Computed values

Within r2SCAN+rVV10, wurtzite ZnO with Be on 8.33% of the cation sites ((0001) film at +3% biaxial strain, one quasi-random Zn44Be4O48 cell) is found to have a density of 5.534 g/cm³, an effective polar phonon frequency (perpendicular to c) of 396 cm-1 and an effective polar phonon frequency (along c) of 364 cm-1.